- dissociation of adsorbed SiCl<sub>4</sub> into SiCl<sub>3</sub>* and Cl* on the Ni/Si-terminated (111) surface of NiSi at an EtCp precoverage of 1.9 nm⁻², 1.54 nm² cell: RPBE//rev-vdW-DF2 (remark: the clean surface's cell may differ in width) energy of the transition state less that on the clean surface, both relative to the gas 0.20 eV
- Ge–H bond oxidation in Ge(GeH<sub>3</sub>)F<sub>2</sub>-H (germanium cluster model) by aqueous peracetic acid (PAA), 3 further explicit waters, etchant at 1 mol/L, multistep oxidation: PBE0-D3(BJ)/SMD//B3LYP-D4 (remark: this method missed its lab check) Gibbs energy of the reactant complex relative to the separated reactants (25 °C) 26.5 kJ/mol, Gibbs energy of the intermediate relative to the separated reactants (adduct, 25 °C) 41.2 kJ/mol, Gibbs energy of the second transition state relative to the separated reactants (H-O forms, Ge-H breaks, O-O breaks and H transfer, 25 °C) 105.7 kJ/mol, Gibbs energy of the product complex relative to the separated reactants (25 °C) -366.8 kJ/mol
- Ag grain-boundary diffusion in the (11-21)[1-100] symmetric tilt GB of HCP Ru: DFT (r2SCAN) (remark: this method missed its lab check) energy of the substitutional Ag above the most stable state of Ag there 0.00 eV, energy of the pair of substitutional Ag and a vacancy on Ru sites above the most stable state of Ag there 1.49 eV
- bare CoO(100), reaction Co(CH3COO)* + CH3COOH(g) → Co(CH3COO)2* + H* (on O) at a top Co atom (originally bonded to 5 O), 1.42 nm² cell: RPBE//r²SCAN+rVV10 (remark: not checked against measurements) reaction energy of the ligand's uptake -0.62 eV
- Si vacancy–H complex near the Si<sub>3</sub>N<sub>4</sub>/Si(001) interface, 1.2 Å into the Si from interface 1: DFT (r2SCAN) (remark: one site in one model; includes a wider rearrangement of the stack; its rebonding leaves an atom further out short of a bond; not checked against measurements) binding energy (positive if bound) relative to a free H atom (Fermi level at the VBM of Si) 3.70 eV
- gallium zinc oxide (amorphous, 1 Ga per 2 Zn), O atom (neighbours Zn at 1.89 Å (which has 4 O), Zn at 1.93 Å (4 O), Zn at 1.98 Å (4 O), Zn at 2.07 Å (4 O); 3.54 Å from the defect) at an O vacancy holding two H (charge 0; as two H on metals; the missing O was bonded to 1 Ga and 3 Zn; nearest metals Ga at 1.8 Å, Zn at 2.1 Å, Zn at 2.2 Å, Zn at 3.1 Å and Zn at 3.2 Å): DFT (r2SCAN) (remark: not checked against measurements; a learned potential made the glass; includes a lasting rearrangement of the glass; with the core hole its sign may differ) initial-state O 1s binding-energy shift (relative to its element's mean in the defect-free film) 0.01 eV, initial-state O 1s binding-energy shift (relative to the same atom without the defect) 0.88 eV
- bare (111)-oriented Ir, band of the antisymmetric deformation of CH3 bonded to N (the higher in wavenumber of 2 such; 2 modes per cell) at the reacting site after the step SiMe3* → SiMe2* + Me* (earlier: SiMe3(NMe2) dissociates at its bond to NMe2), 1.0 nm² cell: r²SCAN+rVV10 (remark: not checked against measurements; the product may have lower forms) infrared intensity (per cell, field normal to the surface) 3.8 km/mol
- otherwise H-covered Ge(001)-2×1, band of the symmetric B-H stretch of BH2 bonded to two Ge (one mode per cell) at the reacting site after the step B2H6(g) → BH3* + BH3(g) (at the two atoms of one dimer (bare Ge and bare Ge)), 2.6 nm² cell: rev-vdW-DF2 (remark: the product may have lower forms) mean length of the stretching bonds 1.204 Å
- an intermediate of the gas-phase ligand exchange TiBr4 + Ga(CH3)3 → Ti(CH3)Br3 + Ga(CH3)2Br, singlet, with both the old and the new bonds: ωB97X-D3(BJ) Ti-Br distance (bond that the reaction breaks) 2.55 Å, Ti-Br Mayer bond order (bond that the reaction breaks) 0.78, Ga-C distance (bond that the reaction breaks) 2.07 Å, Ga-C Mayer bond order (bond that the reaction breaks) 0.63, Ti-C distance (bond that the reaction forms) 2.43 Å, Ti-C Mayer bond order (bond that the reaction forms) 0.54
- GaF<sub>3</sub>(01-12) at its fivefold site, reaction Ga* + 3 F* + 3 H(Me2amd)(g) → Ga vacancy + Ga(Me2amd)3(g) + 3 HF(g) (Me2amd = N,N'-dimethylacetamidinate) at a top Ga atom (originally bonded to 5 F), 2.01 nm² cell: ωB97M-V//r²SCAN+rVV10 (remark: r2SCAN+rVV10 missed its lab check on which materials etch) overall reaction energy per atom removed 4.66 eV
- Zn-substituted polar orthorhombic ZrO<sub>2</sub> with Zn on 3.12% of cation sites and 1.56% of the O sites vacant to compensate it, (111) film at 0% biaxial strain, one quasi-random Zr31ZnO63 cell, uniform polarization reversal with oxygen crossing the cation planes, through Pbcm: DFT-PBEsol (remark: not checked against measurements) switching barrier 129.5 meV per formula unit, energy of the reversed state relative to the start, with the dopants left in place 0.0 meV per formula unit, spontaneous polarization (half the charge switched along c) 65.9 μC/cm²
- Cu (Fm-3m), Al_Cu–Mo_Cu defect pair, 108-site supercell, 3.54 Å apart, on lattice sites 3.57 Å apart, sharing 4 host neighbours: RPBE on rescaled r²SCAN geometries (remark: the same calculation in r2SCAN missed its lab check on indium's pairs in Cu and Ag; may not be converged with the k-mesh) binding energy (positive if they attract) 0.064 eV